We ran r2SCAN meta-GGA on Mo2 Nb1 Se8 V1 (#187) and found that its maximum site-projected spin moment is 1.127 μB. When the (0 0 1) face of In1 Mg5 Pt6 (#71) (6.3 Å film) is calculated with r2SCAN meta-GGA, the E_surf is 1.61 J m⁻².